## RuO(CH3)F3 adsorbed on Ru(0001)
rev-vdW-DF2 results
net QTAIM charge on the adsorbate: -1.59 e
change in work function due to adsorption of one adsorbate per 1.02 nm²: 0.73 eV
highest harmonic vibrational frequency of the adsorbate: 3028 cm^-1

## MoO(acac)2(OH) adsorbed on Mo(321), acac: acetylacetonate
rev-vdW-DF2 results
net QTAIM charge on the adsorbate: -3.67 e
change in work function due to adsorption of one adsorbate per 1.67 nm²: -0.50 eV
highest harmonic vibrational frequency of the adsorbate: 3462 cm^-1

## 1,3-dimethylimidazol-2-ylidene adsorbed on amorphous SiO2 with 2.1 OSiMe3 and 2.1 OH per nm², coverage 0.69 × 10¹⁴ cm⁻², molecular state
r2SCAN+rVV10 results
remark: distant slab atoms move, so it may depend on the cell's size; one small patch, and a learned potential made the glass; the surface is metastable, as it has a lower form; at best metastable, as a reacted form is lower in r2SCAN+rVV10; a bond of the surface opens
net atoms-in-molecules (Bader) charge on the adsorbate: 0.12 e
shift in the local vacuum level above the surface upon adsorption: -0.92 eV